DFT results

compound  symmetry  system  method  work function Φ [eV]
(101̄0) hexagonal Mg₂RhSi surface  P6₃/mmc, No. 194  film 7.2 angstroms in thickness  HSE06 hybrid DFT  3.74